Task: estimate the r²SCAN result for hexagonal Ba3Sn in P63/m, no. 176.
Answer: net magnetic moment μ 0.00 μ_B/atom

Q: What does r²SCAN give for orthorhombic CrFeB in Pnma, no. 62?
A: The net magnetic moment μ is 0.95 μ_B/atom.

Task: estimate the r²SCAN result for orthorhombic Zr5Bi in Cmmm, no. 65.
Answer: net magnetic moment μ 0.06 μ_B/atom

Task: estimate the r²SCAN+rVV10 result for orthorhombic Fr2Co3S4 in Ibam, no. 72.
Answer: net magnetic moment μ 0.00 μ_B/atom

Q: What does r²SCAN give for ScMnFeGe2 in I-4m2?
A: The net magnetic moment μ is 1.03 μ_B/atom.

Task: estimate the r²SCAN+rVV10 result for C10H7CuN7O in P-1.
Answer: net magnetic moment μ 0.00 μ_B/atom

Q: What does r²SCAN+rVV10 give for triclinic Ag5InCl12 in P-1, no. 2?
A: The net magnetic moment μ is 0.22 μ_B/atom.

Q: What does r²SCAN give for monoclinic Ni2Rh3Pt4 in C2/m, no. 12?
A: The net magnetic moment μ is 0.61 μ_B/atom.

Task: estimate the r²SCAN+U+rVV10 result for triclinic Fe2InBr6Cl2 in P1, no. 1.
Answer: net magnetic moment μ 0.00 μ_B/atom

Q: What does r²SCAN+U give for Ni5ZrO4(BO3)2 in Pmc21?
A: The net magnetic moment μ is 0.11 μ_B/atom.

Q: What does r²SCAN give for tetragonal MgCuSi2P4 in I-4, no. 82?
A: The net magnetic moment μ is 0.05 μ_B/atom.

Task: estimate the r²SCAN+rVV10 result for triclinic C20H24CuN2O4 in P-1, no. 2.
Answer: net magnetic moment μ 0.02 μ_B/atom

Task: estimate the r²SCAN result for trigonal Pd7Pt2 in P-31m, no. 162.
Answer: net magnetic moment μ 0.40 μ_B/atom

Task: estimate the r²SCAN+U result for CuZrF6 in I4/mmm.
Answer: net magnetic moment μ 0.00 μ_B/atom

Q: What does r²SCAN+rVV10 give for trigonal CrV2Se4S2 in P3m1, no. 156?
A: The net magnetic moment μ is 0.01 μ_B/atom.

Q: What does r²SCAN give for monoclinic Co3Ni2Ir3 in C2/m, no. 12?
A: The net magnetic moment μ is 1.16 μ_B/atom.

Task: estimate the r²SCAN result for W3Co3N in Fd-3m.
Answer: net magnetic moment μ 0.77 μ_B/atom

Q: What does r²SCAN give for Fe2PdPt in Cmmm?
A: The net magnetic moment μ is 1.77 μ_B/atom.

Q: What does r²SCAN+U+rVV10 give for cubic Cs4NaMn3Br12 in Im-3m, no. 229?
A: The net magnetic moment μ is 0.70 μ_B/atom.

Task: estimate the r²SCAN result for monoclinic CuHf2F11 in C2/c, no. 15.
Answer: net magnetic moment μ 0.14 μ_B/atom

Task: estimate the r²SCAN+U result for tetragonal NiCoGaO4 in P4122, no. 91.
Answer: net magnetic moment μ 0.00 μ_B/atom

Q: What does r²SCAN give for hexagonal MoCrIr6 in P-6m2, no. 187?
A: The net magnetic moment μ is 0.17 μ_B/atom.

Task: estimate the r²SCAN result for tetragonal Ti4ZnBi2 in I4/mcm, no. 140.
Answer: net magnetic moment μ 0.70 μ_B/atom

Q: What does r²SCAN+rVV10 give for hexagonal La5CuBi3 in P63/mcm, no. 193?
A: The net magnetic moment μ is 0.28 μ_B/atom.

As measured, CoNi (Fm-3m) has a saturation moment per atom of 1.2 μB (extrapolated to 0 K and infinite field, magnetic induction).
Task: estimate the r²SCAN result for CoNi in I41/amd.
Answer: net magnetic moment μ 1.27 μ_B/atom

Task: estimate the r²SCAN result for rhombohedral CuAlF6 in R-3, no. 148.
Answer: net magnetic moment μ 0.25 μ_B/atom

Task: estimate the r²SCAN result for GdOsIrSi2 in I-4m2.
Answer: net magnetic moment μ 0.00 μ_B/atom

Q: What does r²SCAN+rVV10 give for triclinic C9H13Cl2CoNS2 in P-1, no. 2?
A: The net magnetic moment μ is 0.00 μ_B/atom.

Task: estimate the r²SCAN result for cubic CaYRu4 in F-43m, no. 216.
Answer: net magnetic moment μ 0.55 μ_B/atom

Task: estimate the r²SCAN result for rhombohedral V3Cr3As2 in R32, no. 155.
Answer: net magnetic moment μ 0.12 μ_B/atom

Q: What does r²SCAN give for monoclinic Ba8Ni2Ag in C2/m, no. 12?
A: The net magnetic moment μ is 0.04 μ_B/atom.

Task: estimate the r²SCAN result for monoclinic CuZn2F6 in P21/c, no. 14.
Answer: net magnetic moment μ 0.11 μ_B/atom